formula; space group; case; method; remark; result
Al2ZrO5; Cmcm; -; LDA; -; hole conductivity effective mass (directional harmonic mean) 1.114 m0
AlSe; C2/m; sheet, 2 layers; GLLB-SC; -; hole conductivity effective mass (directional harmonic mean) 1.315 m0
Sb4SeS3I4; Pm; -; PBE+D3(BJ); -; "hole conductivity effective mass (directional harmonic mean) 1.121 m0; formation energy referenced to the Pnma phases of SbSeI and SbSI 1.884 meV atom⁻¹"
α-tin selenide; -; isolated sheet, 4 ML; optB88-vdW; doubtful; hole conductivity effective mass (directional harmonic mean) 0.387 m0